Calculated properties

DFT (PBEsol) run on ε-cobalt monosilicide finished: lattice constant a = 4.386 Å; vs experimental value: a = 4.447 Å (FeSi type (B20), X-ray diffraction)
r2SCAN meta-GGA run on PbCdZn6Se8 (space group P-42m, no. 111) finished: lattice constant a = 5.872 Å, lattice constant c = 11.75 Å
r2SCAN meta-GGA run on ringwoodite (magnesium orthosilicate), beryllium replacing silicon, 1 in every 4 substituted finished: lattice constant a = 8.068 Å, mean distance from the doped site to its 4 nearest neighbours = 1.694 Å, change in volume per atom = 0.257 %
r2SCAN meta-GGA run on BaNiSe2O8 (space group R-3, no. 148), phosphorus replacing oxygen (3-fold site), 1 in every 32 substituted finished: lattice constant a = 5.079 Å, lattice constant c = 22.80 Å, mean distance from the doped site to its nearest neighbour = 1.789 Å, change in volume per atom = 2.345 %